First-principles data

ordered CsPbI0.5Br2.5 (I4/mmm) by SCAN (remark: doubtful: the cell and its end members may not have kept one structure) → mixing enthalpy with respect to Pm-3m CsPbBr3 and Pm-3m CsPbI3 4.125 meV/atom